First-principles data

Q: What does RPBE on rescaled rev-vdW-DF2 geometries give for subsurface interstitial H under the Ni-terminated δ-Ni2Si(100) surface (axes b < a < c, the most weakly bound atom of an adsorbed layer of 9.6 H atoms/nm² (5 per cell), with the others left on the surface, most stable site up to 2.15 Å deep) (remark: the same calculation in rev-vdW-DF2 missed its lab check on pure metals; reference state: metastable, as a structure with two adatoms bonded lies lower)?
A: The energy referenced to hydrogen adsorbed on the surface is 0.82 eV.

Q: What does RPBE on rescaled rev-vdW-DF2 geometries give for H at a subsurface interstitial site of Ti(0001) (1.9 × 10¹⁴ H atoms/cm², most stable position in the 2.15–4.3 Å depth range) (remark: the same calculation in rev-vdW-DF2 missed its lab check on pure metals; magnetic, but relaxed without spin)?
A: The energy referenced to hydrogen adsorbed on the surface is 0.64 eV.

Q: What does RPBE on rescaled rev-vdW-DF2 geometries give for H at a subsurface interstitial site of Rh(100) (15.5 H/nm² adlayer (9 per cell), weakest-bound atom placed in its most stable position at most 2.15 Å beneath the surface, all others adsorbed) (remark: the same calculation in rev-vdW-DF2 missed its lab check on pure metals)?
A: The energy referenced to hydrogen adsorbed on the surface is 0.58 eV.